Simulation summary

1. amorphous In-Ga oxide (In:Ga = 1:2), 108 O atoms, defect-free, quenched sample 8: r2SCAN (remark: not checked against measurements; a learned potential made the glass) atom-to-atom spread (1σ) of the initial-state O 1s shift 0.41 eV, lowest O 1s core-electron binding energy (CEBE) shift from the site average in the initial-state picture -1.18 eV, ΔBE_max(O 1s) (initial-state approximation, referenced to the site average) 0.97 eV